formula  symmetry  theory  volume [Å³/atom]
SnPbSi4C3Ge3  Cm, no. 8  DFT-r2SCAN  17.4
In4Ga2As3P3  P1, no. 1  MACE-MPA-0 (machine-learned potential)  26.0
Tl2WCl6  Fm-3m  DFT-PBE  28.4
Ge3P4  P63/m, no. 176  DFT-PBE  24.2